Computed values

monoclinic LaNa2SbTe4 (P2/m, no. 10) by r2SCAN+D3(BJ)-ATM (remark: doubtful) -> electron effective mass 0.25 m_e
monoclinic AgCaSe4SrY (P2/m, no. 10) by MS0 -> electron effective mass 0.47 m_e
tetragonal ordered Rb0.5K1.5Po (P-4m2, no. 115) by HLE17 -> electron effective mass 0.34 m_e
Hf2SiS6 (P-31m) by r2SCAN+D3(BJ) -> electron effective mass 0.41 m_e